Calculated properties

## LiBa4Ta3O12 [#229], neutral O monovacancy (6-fold site), 40 atoms per supercell, pure elements as reference
GGA-PBEsol results
formation energy: 6.5 eV

## Ba2MgGa4Al3 [#115], neutral Mg-on-Ba antisite, 30 atoms per supercell, pure elements as reference
PET-MAD-S 1.6 (machine-learned potential) results
formation energy: 2.7 eV

## Mg3Y3Rh2Zn [#157], neutral Mg monovacancy, 27 atoms per supercell, pure elements as reference
r²SCAN results
formation energy: 0.6 eV

## ZrCuGa [F-43m], neutral Zr-on-Ga antisite, 48-atom cell, from the pure elements
r²SCAN results
formation energy: 4.1 eV

## Hf2Ti2CN3 [#123], neutral N monovacancy (next to 4 Hf and 2 Ti), 32 atoms per supercell, pure elements as reference
GGA-PBEsol results
formation energy: 3.7 eV

## Sr2CaMoN4 [Pmn21], neutral Ca-on-Sr antisite, 32-atom cell, from the pure elements
PET-OMat-S (machine-learned potential) results
formation energy: -0.3 eV

## Co3Sn2 [#166], neutral Co-on-Sn antisite (6-fold site), Co-rich limit, 30-atom supercell
r2SCAN+rVV10 results
remark: doubtful: it includes the strain energy of another functional's geometry
formation energy: 1.4 eV

## Ca2PdZn3Al4 [P-4m2], neutral Ca vacancy, 30-atom cell, from the pure elements
r2SCAN-L results
remark: doubtful: it includes the strain energy of another functional's geometry
formation energy: 3.0 eV